MgZn2Al3Sb3Te3 in Cm
functional: PBEsol
cell volume per atom: 29.5 Å^3/atom

Ti2CO in P4/mmm
functional: HSE06
electronic DOS in a window of about ±0.4 eV centered on the Fermi energy: 0.335 states/eV per atom